Crystal; Space group; Case; Functional; Remark; Result
La₃ZnN; -; (112̄0) thin film, film thickness ~11 Å, plane indexed on the ordered lattice; GGA-PBEsol; -; workfunction 2.3 eV
Pb₅SnS₂Te₄; Pm, #6; Bi on the Pb site (Bi_Pb) (site 3 of 5), 1 out of 10; GGA-PBEsol; -; calculated energy separation between the highest filled and lowest empty states 0.000 eV
WRh₅; P6̄2m, #189; (101̄0) surface plane, slab thickness = 4.1 Å; r²SCAN; -; "average nearest-neighbour interatomic distance 2.570 angstrom; z_max − z_min of the slab's atomic positions 2.560 angstrom; shortest interatomic distance d_min 2.524 angstrom"
CoSn2; I4/mcm; Co-site Na, sublattice concentration 1/8; revTPSS; doubtful: it includes the strain energy of another functional's geometry; substitution energy E_sub 1.7 eV
ZnTa₂SO₅; Amm2, #38; two solute atoms near each other; r2SCAN+SOC; -; defect–defect interaction energy (negative if attractive) -0.885 eV
HfTa2Nb2; R-3m; (0001) surface, 9.5 Å film; HSE; -; density of states within about 0.2 eV of the Fermi energy 0.998 states/eV per atom
YNbO₄; P2/c, #13; -; GGA-PBEsol; -; shortest interatomic distance d_min 1.857 angstrom
AuCu; Pmma; Ga substituting for Au, 1 in 16; SG4; -; density of states within about 0.4 eV of the Fermi energy 0.301 states/eV per atom